Simulation summary

## (110) InLaMgSr surface (space group F-43m), 8.4 Å film
HSE06 results
N(E) within ~0.2 eV of E_F: 0.643 states/eV per atom

## (11-20) Ca2NBr surface (space group R-3m), 5.5 Å film
rSCAN results
CBM depth below vacuum: 2.19 eV